Simulation summary

CO2 precursor or reactant on a fluorinated monoclinic HfO2(-111) surface with 18.3 fluorine atoms per nm², molecular adsorption, coverage 0.76 nm⁻² / r2SCAN+rVV10 (remark: the surface is metastable, as it has a lower form) / sum of the net atomic Bader charges over the adsorbate: 0.03 e / vacuum-level change caused by the adsorbate: -0.25 eV
CH2CHCC adsorbed on the (110) facet of Al3Ta with Al as the terminating layer / rev-vdW-DF2 / Bader net charge Q_ads: -2.91 e / Δφ on adsorption at 1.4 nm² per adsorbate: 0.12 eV / highest harmonic vibrational frequency of the adsorbate: 2956 1/cm
CH2C(O)CHC(CH2)O adsorbed on CO-precovered Ru(0001) with 3.9 CO per nm², lateral cell area: 1.02 nm² / rev-vdW-DF2 / Bader net charge Q_ads: -0.96 e / work function shift upon adsorption: -0.14 eV / highest harmonic vibrational frequency of the adsorbate: 3097 1/cm
CH3NHCH2 on Co(0001) / rev-vdW-DF2 / Bader net charge Q_ads: -0.19 e / Δφ on adsorption at 0.85 nm² per adsorbate: -1.25 eV / highest harmonic vibrational frequency of the adsorbate: 3353 1/cm
H2S adsorbed on the clean α-MoO3(010) surface, molecular adsorption, coverage 0.77 nm⁻² / r2SCAN+rVV10 / sum of the net atomic Bader charges over the adsorbate: 0.05 e / vacuum-level change caused by the adsorbate: -0.14 eV
Sn(NMe2)4 adsorbed on hydroxylated bixbyite Y2O3(111), with 3.1 bridging OH per nm², molecular adsorption, coverage 0.52 nm⁻² / r2SCAN+rVV10 / sum of the net atomic Bader charges over the adsorbate: -0.17 e / vacuum-level change caused by the adsorbate: 0.13 eV
CH3NCH surface species on ScSi(010) with Sc and Si in the topmost layer (axis lengths c < a < b) / rev-vdW-DF2 / Bader net charge Q_ads: -1.78 e / Δφ on adsorption at 1.16 nm² per adsorbate: -0.04 eV / highest harmonic vibrational frequency of the adsorbate: 2984 1/cm
adsorbed SiI2OCH(CH2N(CH3)2)(CH3) on the Ni/Si-terminated (111) surface of NiSi / rev-vdW-DF2 / Bader net charge Q_ads: -0.19 e / Δφ on adsorption at 1.54 nm² per adsorbate: -0.81 eV / highest harmonic vibrational frequency of the adsorbate: 3034 1/cm
CO on the Si-terminated tetragonal MoSi2(112) surface at an initial Cl coverage of 2.4 atoms/nm², lateral cell area: 1.65 nm² / rev-vdW-DF2 / Bader net charge Q_ads: -0.42 e / work function shift upon adsorption: 0.04 eV / highest harmonic vibrational frequency of the adsorbate: 1904 1/cm
MoCl5 adsorbed on H-precovered Mo(321) with 10.8 H atoms per nm², lateral cell area: 1.11 nm² / rev-vdW-DF2 (remark: the layer rearranges into a higher form than its reference, and a lower one may exist; it may split as it lands) / Bader net charge Q_ads: -1.45 e / work function shift upon adsorption: 0.42 eV / highest harmonic vibrational frequency of the adsorbate: 348 1/cm
CCCC on the Si-terminated (111) surface of C54-phase TiSi2 / rev-vdW-DF2 (remark: the surface itself rearranges) / Bader net charge Q_ads: -3.81 e / Δφ on adsorption at 1.36 nm² per adsorbate: 0.05 eV / highest harmonic vibrational frequency of the adsorbate: 1430 1/cm
CH3C(O)NCH on Ir(111) / rev-vdW-DF2 / Bader net charge Q_ads: -0.48 e / Δφ on adsorption at 1.03 nm² per adsorbate: -1.28 eV / highest harmonic vibrational frequency of the adsorbate: 3068 1/cm
AlMe2Cl adsorbed on β-Si3N4(0001) with 6.0 OH and 6.0 NH per nm², molecular adsorption, coverage 0.67 nm⁻² / r2SCAN+rVV10 (remark: the surface is metastable, as it has a lower form; a bond of the surface opens) / sum of the net atomic Bader charges over the adsorbate: 0.04 e / vacuum-level change caused by the adsorbate: 0.51 eV
H2O on unpassivated hexagonal La2O3(0001), molecular adsorption, coverage 0.83 nm⁻² / r2SCAN+rVV10 / sum of the net atomic Bader charges over the adsorbate: -0.03 e / vacuum-level change caused by the adsorbate: -0.01 eV
CH3N* on Si-terminated CoSi2(111) precovered with 13.5 Si*/nm², lateral cell area: 1.12 nm² / rev-vdW-DF2 (remark: the surface itself rearranges) / Bader net charge Q_ads: -1.48 e / work function shift upon adsorption: -0.26 eV / highest harmonic vibrational frequency of the adsorbate: 3001 1/cm
SiH3(NEt2) adsorbed on Si0.5Ge0.5(100)-(2×1), with one H on each dimer atom, molecular adsorption, coverage 0.82 nm⁻² / r2SCAN+rVV10 (remark: one random arrangement of the alloy) / sum of the net atomic Bader charges over the adsorbate: -0.02 e / vacuum-level change caused by the adsorbate: -0.25 eV